Computed values

[HSE12] monoclinic InGaZnO₄ (Cm, No. 8): photon energy at which the absorption coefficient reaches 10 μm⁻¹ = 5.026 eV, 589 nm reflectivity = 9.280 %, n(589 nm) = 1.876, imaginary part of the refractive index at 589 nm = 0.000, n(193 nm) = 2.032, imaginary part of the refractive index at 193 nm = 0.361
[MEAM (force field)] hexagonal Pt₃Al₂ (P6₃/mmc, No. 194): bulk modulus B0 = 180 GPa
[DFT-r2SCAN] tetragonal Nb₂In (I4/mmm, No. 139), Ta_{Nb}, 1 in 18: a = 3.499 angstrom, lattice constant c = 9.469 angstrom, average distance from the dopant site to its 14 nearest neighbors = 3.119 angstrom, lattice volume change on a per-atom basis = -0.054 %
[PET-OMat-S (machine-learned potential)] tetragonal Co₅Pd₃ (I4/mmm, No. 139), Ni_{Co} (next to 8 Co and 4 Pd), 1 in 20: substitution energy = -0.1 eV
[DFT-HSE06] 2H-YCuO₂, Ag_{Cu}, 1 in 8 (remark: doubtful: it includes the strain energy of another functional's geometry): substitution energy = 0.8 eV
[DFT-r2SCAN] monoclinic HfV₂O₆ (C2/m, No. 12), (110) surface plane, 12.9 Å film: net magnetic moment μ = 0.2 μ_B/atom
[r2SCAN+D3(BJ)] monoclinic Nb₃WS₈ (Cm, No. 8): computed band-gap energy = 0.0 eV
[DFT-PBEsol] orthorhombic CrAl (Pnma, No. 62), (010) surface plane, 4.1 Å film (remark: doubtful): net magnetic moment μ = 0.1 μ_B/atom
[r2SCAN+D3(BJ)] trigonal Ca₃Cu₂Zn₂Sb₄ (P3̄m1, No. 164), neutral Zn_{Sb} (4-fold site), 44-atom cell, from the pure elements: ΔEf = 1.9 eV
[HSEsol] monoclinic KTlO (C2/m, No. 12), (010) surface plane, 7.2 Å film: computed band-gap energy = 2.1 eV
[DFT-PBEsol] L12 ZrPt3 (Pm-3m), (111) surface, 4.6 Å film: surface energy per unit area = 2.0 J m⁻²
[DFT-r2SCAN] Heusler MnFe₂Si, Co_{Mn}, 1 in 8: density of states N(E) averaged over approximately EF ± 0.4 eV = 0.725 states/eV per atom, degree of spin polarisation around EF = 71.18 %, M_tot per cell = 26.01 μB, maximum spin magnetic moment on a single atom = 2.780 μB
[DD-r2SCANH] monoclinic ZrMo₂O₈ (C2/m, No. 12): computed max. energy gap near EF = 5.241 eV, computed electronic gap between occupied and empty levels = 5.241 eV
[TASK] monoclinic Cs₂HfF₄Cl₂ (C2/m, No. 12), Te_{Cl}, 1 in 8: computed max. energy gap near EF = 3.663 eV, computed electronic gap between occupied and empty levels = 1.288 eV
[r2SCAN+SOC] hexagonal Ti₄GaC₂Se (P6̄m2, No. 187), Nb_{Ti} (site 2 of 2), 1 in 16: density of states N(E) averaged over approximately EF ± 0.4 eV = 0.321 states/eV per atom
[DFT-r2SCAN] monoclinic Co₃In₂O₈ (C2/m, No. 12), (110) surface plane, 4.9 Å film: maximum spin magnetic moment on a single atom = 1.839 μB
[mTASK] tetragonal BaHo₂PdO₅ (P4/mbm, No. 127): net magnetic moment μ = 0.9 μ_B/atom
[DFT (LDA)] monoclinic RbTlIn₂Cl₄ (P2/m, No. 10), Na_{Rb}, 1 in 4: computed max. energy gap near EF = 2.065 eV, computed electronic gap between occupied and empty levels = 2.065 eV
[vdW-DF-cx] In3Al4As4Sb3 (Cm), neutral In-on-Sb antisite (site 1 of 3), 42-atom cell (remark: doubtful: the moment doesn't fit the electron count, so bands are partly filled on this k-mesh): M_tot per cell = 1.093 μB, maximum spin magnetic moment on a single atom = 0.235 μB
[DFT-HSE06] Ga5Al3P2As6 (Pm): computed max. energy gap near EF = 1.924 eV, computed electronic gap between occupied and empty levels = 1.924 eV
[DFT-r2SCAN] tetragonal Mg₅Zn₄ (I4/mmm, No. 139), (100) surface plane, 8.7 Å film: ⟨dNN⟩ = 2.719 angstrom, film thickness measured between the outermost atomic centers = 7.777 angstrom, shortest interatomic distance = 2.577 angstrom
[N12] hexagonal ScInAl (P6̄m2, No. 187): density of states N(E) averaged over approximately EF ± 0.2 eV = 0.427 states/eV per atom, average vF = 4.862 10⁵ m/s
[DFT-r2SCAN] monoclinic CdAl₄Sb₂As₂Se (Pm, No. 6): effective mass of electrons = 0.16 m_e
[HSE12+SOC] orthorhombic Pb₃CdS₄ (Imm2, No. 44): effective mass of electrons = 0.22 m_e
[vdW-DF-C09] Ag4CuZn5 (P4/mmm): computed band-gap energy = 0.0 eV
[MACE-MPA-0 (machine-learned potential)] monoclinic Ti₆CoCu₅ (C2/m, No. 12) (remark: doubtful: it relaxed to a cell whose proportions differ from the given one's by over 8%): lowest optical-branch frequency at the BZ center (negative for an imaginary mode) = 33.84 1/cm
[r2SCAN+SOC] trigonal LiTl₂GaF₆ (P3̄m1, No. 164), neutral Ga_{Tl}, 30-atom cell: computed max. energy gap near EF = 4.042 eV, computed electronic gap between occupied and empty levels = 4.042 eV
[r2SCAN+D3(BJ)-ATM] VNbO4 (C2/c), (110) surface, 8.8 Å film: electron affinity χ = 4.4 eV
[DFT (LDA)] triclinic MnIr₂Ni₆ (P1̄, No. 2) (remark: not the ground state): net magnetic moment μ = 0.3 μ_B/atom
[DFT-r2SCAN] tetragonal LaYSbO₄I (I4/mmm, No. 139): mean atomic volume = 18 Å³/atom
[r2SCAN+rVV10] Ti2MoN3 (P4/mmm): computed band-gap energy = 0.0 eV
[DFT-PBEsol] orthorhombic Zr₃SiN (Cmcm, No. 63): mean atomic volume = 16 Å³/atom